Computed values

1. titanium tin nitride (Ti3SnN2) [P63/mmc], (0001) slab: r²SCAN γ_surf 1.47 J/m²
2. Y-Mo-Ni-Bi compound Y7MoNi8Bi8 [F-43m], (100) slab: r²SCAN γ_surf 1.05 J/m²
3. GeLi3NaO4(100) surface [I4/m]: r²SCAN γ_surf 0.90 J/m²
4. Bi16O40S7Sn(110) surface [P1]: r²SCAN (remark: perhaps lowered by a distortion) γ_surf 0.49 J/m²
5. yttrium tungsten nitride (YWN2) [Pnma], (111) slab: r²SCAN γ_surf 2.12 J/m²
6. HfSn2F8 [C2/m], (001) surface: r2SCAN+rVV10 γ_surf 0.11 J/m²
7. BaCuScS3 [Cmcm], (130) surface: r²SCAN γ_surf 0.46 J/m²
8. RuO4 [P-43n], (211) surface: r2SCAN+rVV10 γ_surf 0.19 J/m²
9. lanthanum gold sulfide (LaAuS2) [Pnnm], (010) slab: r²SCAN γ_surf 0.44 J/m²
10. Sr-Ag-Au compound SrAg2Au4 [I4/mmm], (112) slab: r²SCAN γ_surf 0.85 J/m²
11. BCNiZr(110) surface [P4/nmm], non-spin-polarized: r²SCAN γ_surf 2.03 J/m²
12. Ca2GaSbO6 [P21/c], (001) surface: r²SCAN γ_surf 1.43 J/m²